Computed values

Calculations on monoclinic La₄GeAsI₂ (P2/m, #10) with r²SCAN+rVV10 yield a wavelength (dip in reflectance) of 700 nm and a reflectance (dip in reflectance) of 20 %.
Calculations on tetragonal SrMgIrZn₂ (P4/mmm, #123) with r2SCAN yield a wavelength (dip in reflectance) of 730 nm and a reflectance (dip in reflectance) of 24 %.